Crystal  Theory  Remark  Activation barrier from the adsorbed reactant [eV]
CH3NH(a) → CH2NH(a) + H(a) on the (110) face of CsCl-prototype RuSi terminated by both Ru and Si  optB88-vdW//rev-vdW-DF2  the same calculation in rev-vdW-DF2 missed its lab check  1.05
scission of a ring bond in cyclo[C(CH3)(O)CHCHCHCH]*, yielding CH3C(O)CHCHCHCH*, on Ru(0001)  RPBE//rev-vdW-DF2  -  0.81